At the GGA-PBEsol level, Ca2Ni5O12 (P-1) shows a density of 4.41 g/cm³.
According to r²SCAN, rhombohedral Rh5Be4Ge (#166) has a density of 9.20 g/cm³, an energy above competing phases of 8 meV/atom, a cohesive energy of 5.29 eV/atom and a states at Fermi level of 0.24 per eV per atom.
According to r²SCAN+rVV10, tetragonal KVAs (#129) has a density of 3.72 g/cm³, an energy above competing phases of 61 meV/atom, a cohesive energy of 3.48 eV/atom and a states at Fermi level of 0.29 per eV per atom.
According to r²SCAN, CaLaCu (P21/m) has a density of 4.24 g/cm³, an energy above competing phases of 58 meV/atom, a cohesive energy of 3.35 eV/atom and a states at Fermi level of 0.79 per eV per atom.